According to r²SCAN, MgCrNb2O6 (#146) has a formation energy per atom of -2.58 eV atom⁻¹.

According to r2SCANh, Na2CrMoS4 (#156) has a formation energy per atom of -1.19 eV atom⁻¹.

According to HSE, NaBiTc2O6 (#155) has a formation energy per atom of -1.47 eV atom⁻¹.

At the GGA-PBE level, sodium pyrosulfate (#5) shows a formation energy per atom of -1.58 eV atom⁻¹. In the lab, Na2S2O7 (P-1) shows a formation enthalpy of -1925.1 kJ/mol (298 K).

At the r²SCAN level, LaRhSiH (#129) shows a formation energy per atom of -1.00 eV atom⁻¹.

At the r2SCAN+rVV10 level, K2Fe4O7 (#162) shows a formation energy per atom of -1.80 eV atom⁻¹.

At the r2SCAN+D4 level, GeSb3AsTe4 (#8) shows a formation energy per atom of -0.06 eV atom⁻¹.

According to r²SCAN, TaWB6 (#194) has a formation energy per atom of -0.41 eV atom⁻¹.

According to HSE, Tl2SeO4 (Pnma) has a formation energy per atom of -0.82 eV atom⁻¹. In the lab, it shows a formation enthalpy of -151 kcal/mol, or -0.935 eV/atom (298 K).

At the r²SCAN level, HfZrTi4 (P3m1) shows a formation energy per atom of 0.02 eV atom⁻¹.

According to r²SCAN, MgP4 (P41212) has a formation energy per atom of -0.40 eV atom⁻¹.

According to r²SCAN, BaLa2U2O10 (R-3m) has a formation energy per atom of -3.55 eV atom⁻¹.

At the r²SCAN level, TaRuGe (#62) shows a formation energy per atom of -0.40 eV atom⁻¹.

At the r2SCAN+rVV10 level, KNiO2 (#63) shows a formation energy per atom of -1.35 eV atom⁻¹.

At the r2SCAN+U+rVV10 level, WTcBr6 (#162) shows a formation energy per atom of -0.56 eV atom⁻¹.

At the r2SCAN+rVV10 level, LaSeBr (P21/c) shows a formation energy per atom of -2.31 eV atom⁻¹.

According to r²SCAN, Gd2Ir3BeSi4 (P-4m2) has a formation energy per atom of -0.96 eV atom⁻¹.

According to r²SCAN, NaCuSiF6 (P-31c) has a formation energy per atom of -2.83 eV atom⁻¹.

At the GGA-PBE level, lanthanum ditelluride (#62) shows a formation energy per atom of -1.27 eV atom⁻¹.

At the GGA-PBE level, Ta2Os (#12) shows a formation energy per atom of -0.28 eV atom⁻¹.

At the GGA-PBEsol level, W2Mo2TcN3 (#156) shows a formation energy per atom of -0.43 eV atom⁻¹.

According to r²SCAN, AgZnVO4 (#82) has a formation energy per atom of -1.78 eV atom⁻¹.

At the GGA-PBE level, NaCO2 (#14) shows a formation energy per atom of -1.54 eV atom⁻¹. In the lab, NaCO2 (P21/c) shows a formation enthalpy of -1318 kJ/mol for Na2C2O4, or -1.7075 eV/atom (298 K).

According to r2SCAN+D4, POF3 (P21/c) has a formation energy per atom of -2.64 eV atom⁻¹.

According to HSEsol, SnGe2Cl4 (#164) has a formation energy per atom of -0.75 eV atom⁻¹.

According to r²SCAN, CoGe (Pnma) (no spin) has a formation energy per atom of -0.04 eV atom⁻¹.

According to r²SCAN, Pa3BiN (#221) has a formation energy per atom of -0.72 eV atom⁻¹.

According to r²SCAN, niobium pentabromide (#12) has a formation energy per atom of -1.03 eV atom⁻¹. As measured, NbBr5 (phase not stated) has a formation enthalpy of -134.6 kcal/mol.

At the r²SCAN level, MgCoGa2 (Cmcm) shows a formation energy per atom of -0.14 eV atom⁻¹.

According to GGA-PBE, MgCuAlAs2 (P3m1) has a formation energy per atom of -0.32 eV atom⁻¹.

According to r²SCAN, Cs2Cr3S4 (#8) has a formation energy per atom of -1.11 eV atom⁻¹.

At the r²SCAN level, Ba3La2Ge3 (#193) shows a formation energy per atom of -0.64 eV atom⁻¹.